{"compound": "[TaF(OH)4(H2O)] in aqueous solution", "system": "S = 0 state in an octahedral environment", "method": "ωB97M-V/SMD//B3LYP-D4 with no outer waters", "tantalum–fluorine Wiberg bond order (WBO)": 0.61, "lowest Ta–OH WBI": 0.85, "largest Ta–hydroxide Wiberg bond order": 0.92, "Ta–O(H2O) WBI": 0.29}